formula  space group  case  method  remark  density of states within about 0.2 eV of the Fermi energy [states/eV per atom]
TiSc4Sb5  -  (001) thin film, ≈14-Å-thick layer, film plane {100} in the underlying cubic frame, outermost Sc exchanged for La  HSE06  -  0.338
(100)-oriented Al3ZnPt4 surface  I4/mmm, no. 139  10.0 Å thick  HSE06  doubtful  0.282
MoZr5  P4/mmm, no. 123  -  r2SCAN+SOC  -  1.497
(100)-oriented InNi2La2 surface  P4/mbm, no. 127  7.5 Å thick  WC  doubtful  0.730
(11-20)-oriented Bi2PtNi surface  P-3m1, no. 164  8.5 Å thick  r2SCAN+rVV10  -  0.528
Al4Pt4Ba  -  (101) thin film, ~8 Å thick, indexed on the ordered crystal's axes  BEEF-vdW  doubtful  0.416
(101)-oriented RhV surface  P4/mmm, no. 123  8.7 Å thick  rev-vdW-DF2  -  1.255
CuPd2Sc  -  (100) thin film, film thickness ca. 10 Å, Miller indices {110} in the underlying tetragonal lattice, Ag substitution at the outermost Cu positions  HSE06  -  0.322
(11-20)-oriented Ti4SiC2S surface  P-6m2, no. 187  6.2 Å thick  LDA  -  0.737
YbNi2Ge2  I4/mmm  (100) surface, 4.0 Å film  GGA-PBEsol  doubtful  1.398
(010)-oriented Sn2Ni3Sb2 surface  Cm, no. 8  8.1 Å thick  GGA-PBEsol  -  0.561
(100)-oriented CuPdBaSb2 surface  P4/nmm, no. 129  4.7 Å thick  TM  doubtful  0.430